Calculated properties

r2SCAN+rVV10 gives O2/fluorinated m-HfO2(-111) (18.3 F nm⁻²) (not dissociated, surface concentration 0.76E14 cm-2) (remark: the surface is metastable, as it has a lower form) a shortest adsorbate-surface O(ads)···Hf(surf) contact (non-bonded) of 3.23 Å and a largest Δd(O-O) on adsorption of 0.000 Å.